First-principles data

crystal, space group, case, functional, remark, result
gaseous InF2Br⁺, -, "doublet, cation of: bromodifluoroindium", ωB97X-D3(BJ), -, center-to-ligand In-F separation 1.873 angstrom; r(In-Br) 2.684 angstrom; minimum Br-In-F angle 100 deg; maximum bond angle θ(Br-In-F) 101 deg; ∠F–In–F 159 deg
diamond-cubic Ge, Fd-3m, "interstitial C, net spin 0 μB at charge 0 and 1 μB at charge -1", DD-r2SCAN, the spin is unsure; a lower electronic state was found; one vibration describes it poorly; such values missed their lab check, "Huang–Rhys S of the final charge state 0 after a vertical transition at the geometry of charge state -1 49; effective phonon energy ħΩ in charge state 0, along the 0/-1 configuration coordinate 14 meV; Huang–Rhys S of the final charge state -1 after a vertical transition at the geometry of charge state 0 11; effective phonon energy ħΩ in charge state -1, along the 0/-1 configuration coordinate 21 meV"
reaction CH3OH* + F* → CH3O* + HF* on Mo(110) precovered with 7.1 F per nm², -, slab cell with a surface area of 1.12 nm², harmonic transition-state theory on r2SCAN+rVV10//rev-vdW-DF2, "the same calculation in rev-vdW-DF2 missed its lab check on clean surfaces' barriers; the layer rearranges into a higher form than its reference, and a lower one may exist", "log10 of the forward rate constant in s⁻¹ at 200 °C, per site at unit coverages 8.9; log10 of the forward rate constant in s⁻¹ at 300 °C, per site at unit coverages 9.9; log10 of the forward rate constant in s⁻¹ at 400 °C, per site at unit coverages 10.7"
gas-phase ligand exchange Zn(CH3)2 + Zn(C2H5)2 → Zn(C2H5)(CH3) + Zn(C2H5)(CH3), -, -, ωB97M-V//ωB97X-D3(BJ), not checked against measurements, ΔrH(298 K) 0.2 kJ/mol; free enthalpy of reaction ΔrG at 100 °C and 1 bar -6.6 kJ/mol; free enthalpy of reaction ΔrG at 200 °C and 1 bar -8.4 kJ/mol; free enthalpy of reaction ΔrG at 300 °C and 1 bar -10.3 kJ/mol; free enthalpy of reaction ΔrG at 400 °C and 1 bar -12.1 kJ/mol
amorphous In-Ga-Zn oxide (In:Ga:Zn = 2:1:1), -, "O atom (bonded to 2 In and 2 Zn; to 1 In and 3 Zn without the defect; 3.72 Å from the defect) at an O vacancy holding one H (charge +1; as H on metal; the missing O was bonded to 1 In, 1 Ga and 1 Zn; nearest metals Zn at 1.7 Å, In at 2.1 Å, Ga at 2.5 Å, Ga at 3.0 Å and Zn at 3.6 Å)", DFT (r2SCAN), "not checked against measurements; a learned potential made the glass; includes a lasting rearrangement of the glass; without the cell's charged background, about 0.2 eV higher per unit of positive charge; with the core hole its sign may differ", initial-state oxygen 1s core-electron binding energy minus its mean value in the film without defects 0.22 eV; initial-state O 1s core-level binding energy shift relative to the same atom in the defect-free structure 0.19 eV
gas-phase reaction Zr(NEtMe)(OMe)3 → ZrH(OMe)3 + MeN=CHMe, -, -, transition-state theory on CCSD(T)//PBE0-D3(BJ), not checked against measurements; the saddle lies below the separated products, log10 k_uni (s⁻¹) in the high-pressure limit at 200 °C -5.0; log10 k_uni (s⁻¹) in the high-pressure limit at 300 °C -1.8; log10 k_uni (s⁻¹) in the high-pressure limit at 400 °C 0.4
"cubic SiC (3C, F-43m) with 3.7% of the carbon atoms replaced by nitrogen (1.8×10²¹ cm⁻³)", -, "non-SOC calculation, ordered array of neutral impurities, host at its undoped r2SCAN lattice constants", LAK on r2SCAN geometries, not checked against measurements, Fermi level relative to the conduction band minimum of the undoped host at the same electron concentration with a jellium background 0.699 eV
clean (111) surface of platinum, -, "reaction MoCl5 → MoCl4* + Cl* at a full inhibitor layer of acetylacetone (enol) (bound by Hacac → C5H7O2* + ½ H2; 2.4 per nm²), surface cell area 1.67 nm², p = 10 Pa", transition-state theory on r2SCAN+rVV10, "not checked against measurements; a higher saddle may lie on the way; a surface atom is drawn up, over an unknown barrier; an unconfirmed saddle; the inhibitors move aside, over an unknown barrier; the product can fall back, so it assumes a further step that takes 1 s; with estimated vibrations", "log10 of net reaction events per site per second at 250 °C, disregarding competing reactions -16.1; log10 of net reaction events per site per second at 400 °C, disregarding competing reactions -15.5; log10 of net reaction events per site per second at 550 °C, disregarding competing reactions -15.2"